We ran GFN1-xTB (tight binding) on HfS$_3$Se$_5$Zr$_3$ (space group Cm, no. 8) (at p = 4 GPa) (remark: doubtful: it relaxed to a cell whose proportions differ from the given one's by over 8%) and found that its calculated E$_g$^dir is 0.024 eV.

When Hg$_3$S$_3$TeZn (space group Pm, no. 6) is calculated with r2SCAN meta-GGA (remark: doubtful: the gap is so narrow that the bands may be crossed or inverted), the calculated E$_g$^dir is 0.029 eV.